First-principles data

crystal	space group	method	remark	result
AsBaCu	P6<sub>3</sub>/mmc	r2SCAN + spin-orbit coupling	The undoped crystal's own electrons and holes change the coefficient by 10 μV/K or more up to 10²⁰ per cm³ at 300 K, up to 10²⁰ at 600 K and up to 10²⁰ at 900 K, and the second set's often at heavier doping and lower temperature too. Those values, of which some even have their sign reversed, hang on the overlap, and on giving electrons and holes the same relaxation time. r2SCAN can close a real gap. HSE06 gives these bands a gap of 0.10 eV	n<sub>i</sub> at 300 K 9.2e+19 cm^-3; n<sub>i</sub> at 600 K 1.2e+20 cm^-3; n<sub>i</sub> at 900 K 1.7e+20 cm^-3
monoclinic As<sub>2</sub>Te<sub>3</sub>	-	HSE06 + spin-orbit coupling	-	n<sub>i</sub> at 300 K 1e+14 cm^-3; n<sub>i</sub> at 600 K 1.3e+17 cm^-3; n<sub>i</sub> at 900 K 2.4e+18 cm^-3
Pt3Bi2Se2	I213	HSE06 + spin-orbit coupling	-	n<sub>i</sub> at 300 K 1.1e+21 cm^-3; n<sub>i</sub> at 600 K 1.2e+21 cm^-3; n<sub>i</sub> at 900 K 1.3e+21 cm^-3
Cu<sub>2</sub>Se<sub>3</sub>SiTeZn	Cm	HSE06 + spin-orbit coupling	-	n<sub>i</sub> at 900 K 1.2e+16 cm^-3
BaCu<sub>2</sub>F<sub>8</sub>	C2	r2SCAN + spin-orbit coupling	The undoped crystal's own electrons and holes change the coefficient by 10 μV/K or more up to 10¹⁹ per cm³ at 900 K, and the second set's often at heavier doping and lower temperature too. Those values hang on the gap, and on giving electrons and holes the same relaxation time. r2SCAN usually makes a gap too narrow. HSE06 gives these bands a gap of 3.42 eV; The holes are so heavy that they may hop rather than move in bands, which the calculation assumes	n<sub>i</sub> at 600 K 1.5e+16 cm^-3; n<sub>i</sub> at 900 K 1.3e+18 cm^-3
BBiS<sub>4</sub>Sn	P2<sub>1</sub>	r2SCAN + spin-orbit coupling	-	n<sub>i</sub> at 900 K 3.8e+16 cm^-3
Sr6N2Te3	I4/mmm	r2SCAN + spin-orbit coupling	The undoped crystal's own electrons and holes change the coefficient by 10 μV/K or more up to 10¹⁸ per cm³ at 900 K, and the second set's often at heavier doping and lower temperature too. Those values hang on the gap, and on giving electrons and holes the same relaxation time. r2SCAN usually makes a gap too narrow. HSE06 gives these bands a gap of 1.59 eV	n<sub>i</sub> at 600 K 6.4e+15 cm^-3; n<sub>i</sub> at 900 K 4e+17 cm^-3
LiAlSi	F-43m	HSE06 + spin-orbit coupling	-	n<sub>i</sub> at 300 K 1.6e+15 cm^-3; n<sub>i</sub> at 600 K 5e+17 cm^-3; n<sub>i</sub> at 900 K 4.4e+18 cm^-3